Computed values

[DFT-HSE06] Pd5SiTi (space group P4/mmm, #123), neutral Pd on the Si site (PdSi), 28-atom host supercell: density of states within about 0.4 eV of the Fermi energy = 0.218 states/eV per atom
[r²SCAN+rVV10] Pt3NiAl4 (space group P4/mmm): density of states within about 0.4 eV of the Fermi energy = 0.359 states/eV per atom
[HSE12] Cu4MgPt (space group F-43m, #216), neutral Cu monovacancy (VCu), 24-atom host supercell: density of states within about 0.4 eV of the Fermi energy = 0.247 states/eV per atom
[SG4] Nb4InSiC2 (space group P-6m2), neutral Si-on-In antisite, 32-atom cell: density of states within about 0.4 eV of the Fermi energy = 0.459 states/eV per atom
[DFT-PBEsol] S7Y5 (space group C2/m, #12), Se-for-S substitution (SeS) (site 2 of 4), site fraction 1/21: density of states within about 0.4 eV of the Fermi energy = 0.176 states/eV per atom
[HISS] Ag4Al3Cu (space group P2/m, #10), neutral Ag monovacancy (VAg) (next to 4 Ag, 4 Al and 4 Cu), 32-atom host supercell: density of states within about 0.4 eV of the Fermi energy = 0.215 states/eV per atom
[DFT-PBEsol] O2Pb (space group Pnma, #62), Na-for-Pb substitution (NaPb), site fraction 1/8: density of states within about 0.4 eV of the Fermi energy = 0.919 states/eV per atom
[vdW-DF2] CaSn2Zn2 (space group P4/nmm, #129): density of states within about 0.4 eV of the Fermi energy = 0.252 states/eV per atom